Simulation summary

1. terbium nickel boride (TbNi12B6) [R-3m]: r2SCAN interband ε2 (3 eV) 9.6, interband ε2 (5 eV) 8.6
2. intermetallic BaSrMgSn [F-43m]: r2SCAN interband ε2 (0.5 eV) 48, interband ε2 (0.75 eV) 22, interband ε2 (1 eV) 16, interband ε2 (1.25 eV) 24, interband ε2 (1.5 eV) 18, interband ε2 (2 eV) 20
3. yttrium scandium silver germanide (YScAg2Ge2) [P3m1]: r2SCAN interband ε2 (3 eV) 14, interband ε2 (5 eV) 8.8
4. YPd8 [I4/mmm]: r2SCAN interband ε2 (3 eV) 13, interband ε2 (5 eV) 6.5
5. intermetallic Pd3CuZn [Cmcm]: r2SCAN interband ε2 (3 eV) 10, interband ε2 (5 eV) 5.6
6. intermetallic RhPtBi2 [Pm]: r2SCAN interband ε2 (3 eV) 16, interband ε2 (5 eV) 8.5
7. Mg2Pt3Zn4 [C2/m]: r2SCAN interband ε2 (0.5 eV) 83, interband ε2 (0.75 eV) 30, interband ε2 (1 eV) 24, interband ε2 (1.25 eV) 17, interband ε2 (1.5 eV) 15, interband ε2 (2 eV) 15
8. intermetallic TaVMn2 [P4/mmm]: r2SCAN interband ε2 (0.5 eV) 12, interband ε2 (0.75 eV) 13, interband ε2 (1 eV) 19, interband ε2 (1.25 eV) 33, interband ε2 (1.5 eV) 43, interband ε2 (2 eV) 41